Computed values

At the LAK on r²SCAN geometries level, a Zn atom (bonded to 5 O at 1.90 to 2.33 Å) in amorphous multicomponent oxide with In, Ga and Zn cations in a mole ratio of 3:2:1 (pristine, quenched model 6) (remark: such values missed their lab check; a learned potential made the glass) shows a ⁶⁷Zn NMR quadrupolar coupling parameter C_Q of 22.9 MHz.
At the DFT-r2SCAN level, a Zn atom (bonded to 4 O; 3.83 Å from the defect) at an O vacancy with one H 2.3 Å away (charge -1; as H on metal; the missing O was bonded to 1 Ga and 3 Zn; the metals nearest to the vacant site are Zn at 1.3 Å, Ga at 1.5 Å, Zn at 2.0 Å, Zn at 2.4 Å and Zn at 3.5 Å) in amorphous oxide of Ga and Zn in the atomic ratio 1:5 (remark: such values missed their lab check; a learned potential made the glass; metals trap two of the electrons, and in HSE06 such forms are almost never as stable as charge +1) shows a ⁶⁷Zn NMR quadrupolar coupling parameter C_Q of 26.1 MHz and a quadrupolar asymmetry parameter η$_{Q}$ of 0.29.
According to LAK on r²SCAN geometries, a Zn atom (bonded to 3 O at 1.88 to 1.93 Å) in amorphous oxide of Ga and Zn in the atomic ratio 1:1 (pristine, quenched model 3) (remark: such values missed their lab check; a learned potential made the glass) has a ⁶⁷Zn NMR quadrupolar coupling parameter C_Q of 53.8 MHz.
According to LAK on r²SCAN geometries, a Zn atom (neighbours O at 1.95, 1.99, 2.03 and 2.05 Å; nearest metal Zn at 2.94 Å; 2.12 Å from the defect) at an O vacancy (charge +2; the missing O was bonded to 1 In and 4 Zn; nearest metals Zn at 2.0 Å, Zn at 2.1 Å, Zn at 2.3 Å, In at 2.4 Å and Zn at 3.0 Å) in amorphous In-Zn oxide (In:Zn = 1:3) (remark: such values missed their lab check; a learned potential made the glass; includes a lasting rearrangement of the glass) has a ⁶⁷Zn NMR quadrupolar coupling parameter C_Q of 23.7 MHz and a quadrupolar asymmetry parameter η$_{Q}$ of 0.51.
At the HSE06 on r²SCAN geometries level, a Zn atom (neighbours O at 1.93, 1.94 and 2.00 Å; H at 1.69 Å; nearest metal Ga at 2.90 Å; 1.69 Å from the defect) at interstitial H (charge -1; as H on metal; nearest metals Zn at 1.7 Å, Ga at 1.8 Å, Ga at 2.7 Å, Zn at 2.8 Å and Zn at 3.0 Å) in amorphous Ga-Zn oxide (Ga:Zn = 1:2) (remark: such values missed their lab check; a learned potential made the glass; usually not the lowest form at this charge; includes a lasting rearrangement of the glass) shows a ⁶⁷Zn NMR quadrupolar coupling parameter C_Q of 12.3 MHz and a quadrupolar asymmetry parameter η$_{Q}$ of 0.84.
At the DFT-r2SCAN level, a Zn atom (bonded to 4 O; 3.85 Å from the defect) at interstitial H (charge +1; as a hydroxyl; nearest metals Ga at 2.4 Å, Zn at 2.5 Å, Ga at 3.0 Å, Ga at 3.1 Å and Ga at 3.2 Å) in amorphous Ga-Zn oxide (Ga:Zn = 5:1) (remark: such values missed their lab check; a learned potential made the glass) shows a ⁶⁷Zn NMR quadrupolar coupling parameter C_Q of -21.3 MHz and a quadrupolar asymmetry parameter η$_{Q}$ of 0.55.
At the HSE06 on r²SCAN geometries level, a Zn atom (bonded to 4 O; 2.89 Å from the defect) at an O vacancy (charge +2; the missing O was bonded to 1 In, 1 Ga and 2 Zn; nearest metals Ga at 2.2 Å, Zn at 2.2 Å, Zn at 2.3 Å, In at 2.5 Å and Zn at 2.9 Å) in amorphous In-Ga-Zn oxide (In:Ga:Zn = 1:3:6) (remark: such values missed their lab check; a learned potential made the glass) shows a ⁶⁷Zn NMR quadrupolar coupling parameter C_Q of -23.3 MHz.
At the DFT-r2SCAN level, a Zn atom (with a share of the trapped electrons; neighbours O at 1.95, 2.23 and 2.27 Å; nearest metal Ga at 2.40 Å; 1.78 Å from the defect) at an O vacancy with one H 2.7 Å away (charge -1; as H on metal; the missing O was bonded to 1 Ga and 2 Zn; the metals nearest to the vacant site are Ga at 1.4 Å, Zn at 1.8 Å, Ga at 2.9 Å, Zn at 3.4 Å and Ga at 3.7 Å) in reduced-density amorphous InGaZnO$_{4}$ (ρ = 5.53 g cm⁻³) (remark: such values missed their lab check; a learned potential made the glass; metals trap two of the electrons, and in HSE06 such forms are almost never as stable as charge +1) shows a ⁶⁷Zn NMR quadrupolar coupling parameter C_Q of -36.8 MHz and a quadrupolar asymmetry parameter η$_{Q}$ of 0.14.
At the LAK on r²SCAN geometries level, a Zn atom (bonded to 4 O; 3.92 Å from the defect) at interstitial H (charge +1; as a hydroxyl; nearest metals In at 2.5 Å, In at 2.6 Å, Ga at 2.6 Å, Zn at 2.7 Å and In at 2.7 Å) in amorphous multicomponent oxide with In, Ga and Zn cations in a mole ratio of 2:1:3 (remark: such values missed their lab check; a learned potential made the glass) shows a ⁶⁷Zn NMR quadrupolar coupling parameter C_Q of 16.6 MHz.
According to r²SCAN with semicore states, a Zn atom (bonded to 4 O at 1.93 to 2.05 Å) in amorphous oxide of Ga and Zn in the atomic ratio 2:1 (pristine, quenched model 4) (remark: such values missed their lab check; a learned potential made the glass) has a ⁶⁷Zn NMR quadrupolar coupling parameter C_Q of 17.4 MHz.
According to DFT-r2SCAN, a Zn atom (bonded to 4 O; 3.68 Å from the defect) at an O vacancy (charge 0; the missing O was bonded to 1 In and 2 Zn; nearest metals Zn at 1.4 Å, Zn at 1.7 Å, In at 1.9 Å, Zn at 3.4 Å and Zn at 3.5 Å) in amorphous oxide of In and Zn in the atomic ratio 1:1 (remark: such values missed their lab check; a learned potential made the glass; the sign means little, as η is near 1) has a ⁶⁷Zn NMR quadrupolar coupling parameter C_Q of 21.3 MHz and a quadrupolar asymmetry parameter η$_{Q}$ of 0.95.
According to DFT-r2SCAN, a Zn atom (bonded to 4 O; 3.90 Å from the defect) at an O vacancy holding one H (charge +1; as H on metal; the missing O was bonded to 2 Ga and 1 Zn; nearest metals Ga at 1.7 Å, Zn at 2.1 Å, Ga at 2.4 Å, Zn at 3.5 Å and Zn at 3.6 Å) in amorphous In-Ga-Zn oxide (In:Ga:Zn = 1:1:2) (remark: such values missed their lab check; a learned potential made the glass) has a ⁶⁷Zn NMR quadrupolar coupling parameter C_Q of -14.9 MHz and a quadrupolar asymmetry parameter η$_{Q}$ of 0.40.
At the DFT-r2SCAN level, a Zn atom (bonded to 5 O; to 4 O without the defect; 3.73 Å from the defect) at interstitial H (charge +1; as a hydroxyl; nearest metals Zn at 2.3 Å, Zn at 2.4 Å, Zn at 2.5 Å, Zn at 2.5 Å and Zn at 2.8 Å) in amorphous oxide of In and Zn in the atomic ratio 1:5 (remark: such values missed their lab check; a learned potential made the glass) shows a ⁶⁷Zn NMR quadrupolar coupling parameter C_Q of -23.5 MHz and a quadrupolar asymmetry parameter η$_{Q}$ of 0.51.
According to HSE06 on r²SCAN geometries, a Zn atom (bonded to 4 O; 3.70 Å from the defect) at an O vacancy holding two H (charge 0; as two H on metals; the missing O was bonded to 2 Ga and 2 Zn; nearest metals Zn at 1.9 Å, Ga at 2.0 Å, Ga at 2.1 Å, Zn at 2.4 Å and Zn at 3.4 Å) in amorphous multicomponent oxide with In, Ga and Zn cations in a mole ratio of 1:3:2 (remark: such values missed their lab check; a learned potential made the glass) has a ⁶⁷Zn NMR quadrupolar coupling parameter C_Q of 23.6 MHz.
At the DFT-r2SCAN level, a Zn atom (bonded to 4 O; 2.38 Å from the defect) at interstitial H (charge +1; as a hydroxyl; nearest metals Zn at 2.3 Å, Zn at 2.4 Å, Zn at 2.6 Å, Zn at 2.6 Å and Zn at 2.6 Å) in amorphous oxide of In and Zn in the atomic ratio 1:2 (remark: such values missed their lab check; a learned potential made the glass; the sign means little, as η is near 1) shows a ⁶⁷Zn NMR quadrupolar coupling parameter C_Q of 15.2 MHz and a quadrupolar asymmetry parameter η$_{Q}$ of 0.96.
According to DFT-r2SCAN, a Zn atom (bonded to 3 O; to 4 O without the defect; 1.59 Å from the defect) (the higher in coupling of 2 such) at an O vacancy (charge 0; the missing O was bonded to 1 In and 2 Zn; nearest metals Zn at 1.6 Å, Zn at 1.6 Å, In at 1.8 Å, In at 3.1 Å and In at 3.6 Å) in amorphous oxide of In and Zn in the atomic ratio 5:1 (remark: such values missed their lab check; a learned potential made the glass) has a ⁶⁷Zn NMR quadrupolar coupling parameter C_Q of 29.4 MHz and a quadrupolar asymmetry parameter η$_{Q}$ of 0.22.
At the HSE06 on r²SCAN geometries level, a Zn atom (bonded to 5 O; to 4 O without the defect; 2.44 Å from the defect) at interstitial H (charge -1; as a hydroxyl; nearest metals Zn at 2.3 Å, Zn at 2.4 Å, Zn at 2.5 Å, In at 2.5 Å and Zn at 2.8 Å) in amorphous multicomponent oxide with In, Ga and Zn cations in a mole ratio of 5:1:6 (remark: such values missed their lab check; a learned potential made the glass; it may ionize in a larger cell; metals trap two of the electrons, and in HSE06 such forms are almost never as stable as charge +1) shows a ⁶⁷Zn NMR quadrupolar coupling parameter C_Q of -14.4 MHz.
According to LAK on r²SCAN geometries, a Zn atom (bonded to 4 O; 2.37 Å from the defect) at interstitial H (charge -1; as H on metal; nearest metals Zn at 1.6 Å, Zn at 2.4 Å, In at 2.7 Å, In at 3.3 Å and In at 3.4 Å) in amorphous oxide of In and Zn in the atomic ratio 2:1 (remark: such values missed their lab check; a learned potential made the glass; usually not the lowest form at this charge; the sign means little, as η is near 1) has a ⁶⁷Zn NMR quadrupolar coupling parameter C_Q of 38.7 MHz.
According to LAK on r²SCAN geometries, a Zn atom (bonded to 5 O at 1.95 to 2.46 Å) in amorphous In-Ga-Zn oxide (In:Ga:Zn = 2:1:2) (defect-free, quenched sample 7) (remark: such values missed their lab check; a learned potential made the glass) has a ⁶⁷Zn NMR quadrupolar coupling parameter C_Q of 22.8 MHz.
At the DFT-r2SCAN level, a Zn atom (bonded to 5 O; 3.82 Å from the defect) at an O vacancy (charge +2; the missing O was bonded to 2 In and 2 Zn; nearest metals In at 2.0 Å, In at 2.2 Å, Zn at 2.6 Å, Zn at 2.9 Å and Zn at 3.1 Å) in amorphous In-Ga-Zn oxide (In:Ga:Zn = 3:1:1) (remark: such values missed their lab check; a learned potential made the glass; includes a lasting rearrangement of the glass; the sign means little, as η is near 1) shows a ⁶⁷Zn NMR quadrupolar coupling parameter C_Q of 13.8 MHz and a quadrupolar asymmetry parameter η$_{Q}$ of 0.93.
According to LAK on r²SCAN geometries, a Zn atom (bonded to 4 O; 3.65 Å from the defect) at an O vacancy with one H 3.1 Å away (charge -1; as H on metal; the missing O was bonded to 3 Ga; the metals nearest to the vacant site are Ga at 1.6 Å, Ga at 2.3 Å, Ga at 2.6 Å, Ga at 3.0 Å and Zn at 3.2 Å) in amorphous In-Ga-Zn oxide (In:Ga:Zn = 1:4:1) (remark: such values missed their lab check; a learned potential made the glass; it may ionize in a larger cell; metals trap two of the electrons, and in HSE06 such forms are almost never as stable as charge +1; includes a lasting rearrangement of the glass) has a ⁶⁷Zn NMR quadrupolar coupling parameter C_Q of -10.9 MHz.
At the DFT-r2SCAN level, a Zn atom (bonded to 5 O and 1 H; to 6 O without the defect; 1.98 Å from the defect) at interstitial H (charge -1; as H on metal; nearest metals In at 1.8 Å, Zn at 2.0 Å, Ga at 2.7 Å, In at 2.8 Å and Zn at 2.9 Å) in amorphous multicomponent oxide with In, Ga and Zn cations in a mole ratio of 3:1:2 (remark: such values missed their lab check; a learned potential made the glass; usually not the lowest form at this charge; includes a lasting rearrangement of the glass) shows a ⁶⁷Zn NMR quadrupolar coupling parameter C_Q of 15.0 MHz and a quadrupolar asymmetry parameter η$_{Q}$ of 0.25.
According to HSE06 on r²SCAN geometries, a Zn atom (bonded to 4 O; 2.31 Å from the defect) at an O vacancy (charge +2; the missing O was bonded to 1 In, 1 Ga and 1 Zn; nearest metals In at 2.1 Å, Zn at 2.3 Å, Ga at 2.6 Å, Ga at 3.7 Å and Ga at 3.9 Å) in amorphous multicomponent oxide with In, Ga and Zn cations in a mole ratio of 1:2:1 (remark: such values missed their lab check; a learned potential made the glass; the sign means little, as η is near 1) has a ⁶⁷Zn NMR quadrupolar coupling parameter C_Q of -38.5 MHz.
According to LAK on r²SCAN geometries, a Zn atom (bonded to 4 O at 1.91 to 2.09 Å) (the higher in coupling of 2 such) in amorphous In-Ga-Zn oxide (In:Ga:Zn = 1:1:4) (defect-free, quenched sample 6) (remark: such values missed their lab check; a learned potential made the glass) has a ⁶⁷Zn NMR quadrupolar coupling parameter C_Q of 23.3 MHz.